Simulation summary

DFT-r2SCAN gives cubic zirconium monocarbide a D_calc of 6.556 g/cm3, a mean NN distance of 2.356 Å, an a of 4.711 Å and an average distance between Zr and its 6 nearest neighbours of 2.356 Å. As measured, ZrC (Fm-3m) has a density of 6.7 g/cm³ (ceramic, bulk density) and a = 4.703 Å (B1 (NaCl), 298 K).
DFT-PBEsol gives Sn2Cd2Ir (space group P4/nbm, no. 125) (2 + 2 superlattice) a D_calc of 9.382 g/cm3, a mean NN distance of 2.725 Å, an a of 6.359 Å, a lattice constant c of 11.46 Å, an average distance between Sn and its 9 nearest neighbours of 3.107 Å and an average distance between Cd and its 9 nearest neighbours of 3.110 Å.
DFT-PBEsol predicts that NiCoWMo (space group P4/mmm, no. 123) (2 + 2 superlattice) has a D_calc of 12.94 g/cm3, a mean NN distance of 2.613 Å, an a of 3.718 Å, a lattice constant c of 14.76 Å, an average distance between Mo and its 12 nearest neighbours of 2.623 Å and an average distance between W and its 12 nearest neighbours of 2.622 Å.
DFT-PBEsol gives LiEuTeH (space group P4/nmm, no. 129) a D_calc of 6.163 g/cm3, a mean NN distance of 2.568 Å, an a of 4.234 Å, a lattice constant c of 8.642 Å and an average distance between H and its 4 nearest neighbours of 2.390 Å.